OH-terminated amorphous SiO₂ (4.1 OH nm⁻²), band of the bend of OH bonded to Ru and Si (mixed with the bend of OH bonded to Si; one mode per cell) at the reacting site before the step O-H* + O-Ru(EtCp)* → (O)2Ru* + EtCpH (earlier: Ru(EtCp)(dmpd) binds at O-H and loses dmpd as Hdmpd; dmpd = 2,4-dimethylpentadienyl), 1.5 nm² per periodic cell
functional: rev-vdW-DF2
remark: not checked against measurements; one small patch, and a learned potential made the glass
I_IR per cell (E ⊥ surface): 1.6 km/mol

bare W(110), band of the in-plane vibration of H bonded to three W (mixed with the up-and-down vibration of H bonded to three W; the higher in wavenumber of 2 such; one mode per cell) at the reacting site after the step aniline → NHPh* + H* (aniline dissociates at a bond to H), 1.1 nm² cell
functional: PBEsol
remark: not checked against measurements; the product may have lower forms
I_IR per cell (E ⊥ surface): 0.0 km/mol

hydroxylated (-111) surface of monoclinic HfO₂ with 2.3 terminal OH/nm² and 2.3 bridging OH/nm², band of the antisymmetric stretch of H bonded to Hf and Si (mixed with the symmetric stretch of H bonded to Hf and Si; the higher in wavenumber of 2 such; one mode per cell) at the reacting site after the step O-H* + SiH3(NSi2H6) → O-SiH3* + disilazane, 1.3 nm² per periodic cell
functional: rev-vdW-DF2
remark: not checked against measurements; the product may have lower forms
I_IR per cell (E ⊥ surface): 39 km/mol

β-Si₃N₄(0001) with 6.0 NH₂/nm² and 6.0 NH/nm², band of the Si-N stretch of NH2 bonded to Si (mixed with the motion of the slab's own bonds; one mode per cell) at the reacting site after the step N-HfCl3* + N2H4 → N-HfCl2(NHNH2)* + HCl (earlier: HfCl4 binds at N-H and loses Cl as HCl), 1.5 nm² per periodic cell
functional: r²SCAN+rVV10
remark: not checked against measurements; the product may have lower forms
I_IR per cell (E ⊥ surface): 14 km/mol

bare Mo(110), band of the antisymmetric C-H stretch of CH3 bonded to Ga and Mo (one mode per cell) at the reacting site after the step GaMe3 → GaMe2* + Me*, 1.1 nm² cell
functional: rev-vdW-DF2
remark: not checked against measurements; the product may have lower forms
I_IR per cell (E ⊥ surface): 0.1 km/mol

clean p(2×2)-reconstructed Ge(100) surface with asymmetric dimers, band of the Ge-Cl stretch of Cl bonded to Ge (one mode per cell) at the reacting site after the step MoO2Cl2 → MoO2Cl* + Cl*, 1.3 nm² per periodic cell
functional: rev-vdW-DF2
remark: not checked against measurements; the product may have lower forms
I_IR per cell (E ⊥ surface): 4.5 km/mol

hydroxylated α-Al2O3(0001), with 15.3 bridging OH per nm², band of the torsion of CH3 bonded to Si (mixed with the skeletal bend at OH bonded to two Al; skeletal bend at Al bonded to six O; 4 modes per cell) at the reacting site before the step O-SiMe3* + Al2Me6 → O-Al2Me5* + SiMe4 (earlier: SiMe3(NMe2) binds at O-H and loses NMe2 as HNMe2), 1.4 nm² cell
functional: r²SCAN+rVV10
remark: not checked against measurements; less sure, as it couples to atoms that were held
I_IR per cell (E ⊥ surface): 11 km/mol

OH-terminated amorphous InGaZnO₄ (6.9 OH nm⁻²), band of the rock of CH3 bonded to Ga (2 modes per cell) at the reacting site after the step O-GaMe2* + H2O → O-GaMe(OH)* + CH4 (earlier: GaMe3 binds at O-H and loses Me as CH4), 1.2 nm² per periodic cell
functional: r²SCAN+rVV10
remark: not checked against measurements; one small patch, and a learned potential made the glass; the product may have lower forms
I_IR per cell (E ⊥ surface): 9.7 km/mol

H–Si(100)(2×1) with one Si–H bond per dimer atom, band of the Si-Cl stretch of Cl bonded to Si (one mode per cell) at the reacting site after the step Si-H* + HfCl4 → Si-Cl* + HfHCl3, 1.2 nm² per periodic cell
functional: PBEsol
remark: not checked against measurements; the product may have lower forms; rough, from few k-points
per-cell infrared absorption intensity summed over x and y in the surface plane: 16 km/mol

Ir(111) with fcc-site O at one-quarter-monolayer coverage in a (2×2) arrangement, band of the bend of CH bonded to two C and Ru (mixed with the C-C stretch of CH bonded to two C and Ru; the 5th highest in wavenumber of 7 such; 7 modes per cell) at the reacting site after the step RuCp2 → C10H9Ru* + H* (RuCp2 dissociates at a C-H bond of a ring), 1.0 nm² per periodic cell
functional: PBEsol
remark: not checked against measurements; the product may have lower forms
I_IR per cell (E ⊥ surface): 4.3 km/mol

ZrO₂(001) (monoclinic, hydroxylated, 7.5 bridging OH/nm²), band of the antisymmetric Si-C stretch of CH3 bonded to Si (mixed with the rock of CH3 bonded to Si; one mode per cell) at the reacting site after the step O-H* + SiMe3(NMe2) → O-SiMe3* + HNMe2, 1.1 nm² per periodic cell
functional: r²SCAN+rVV10
remark: not checked against measurements; the product may have lower forms
I_IR per cell (E ⊥ surface): 0.0 km/mol